Calculated properties

Calculations on the gas-phase reaction Ru(dmae)3 → Ru(dmae)2 + dmae (dmae: 2-dimethylaminoethoxo) with ωB97M-V//PBE0-D3(BJ) (remark: not checked against measurements; a ground state's spin is unsure) yield a bond dissociation enthalpy at 298 K of 272.0 kJ mol⁻¹, a reaction Gibbs energy, ΔrG, at T = 298 K and p = 1 bar of 198 kJ mol⁻¹, a reaction Gibbs energy, ΔrG, at T = 500 K and p = 1 bar of 149 kJ mol⁻¹ and a reaction Gibbs energy, ΔrG, at T = 700 K and p = 1 bar of 100 kJ mol⁻¹.
Calculations on the gas-phase reaction SnH3(SH) → SnH3 + SH with PBE0-D3(BJ) (remark: not checked against measurements) yield a bond dissociation enthalpy at 298 K of 303.2 kJ mol⁻¹ and a molar reaction entropy Δ_rS_m at 298 K and 1 bar of 134 J/(mol K).
Calculations on the gas-phase reaction GeFCl3 → GeFCl2 + Cl with CCSD(T)//PBE0-D3(BJ) yield a bond dissociation enthalpy at 298 K of 380.3 kJ mol⁻¹.
With PBE0-D3(BJ), we obtain for the gas-phase reaction Al(iBu)3 → Al(iBu)2 + iBu (remark: not checked against measurements) a bond dissociation enthalpy at 298 K of 314.0 kJ mol⁻¹ and a molar reaction entropy Δ_rS_m at 298 K and 1 bar of 217 J/(mol K).